orthorhombic ordered Cd₀.₈Zn₀.₂S₀.₂Te₀.₈ [Imm2, orthorhombic] was studied in DFT-PBEsol, where its mean electron effective mass equals 0.06 electron masses.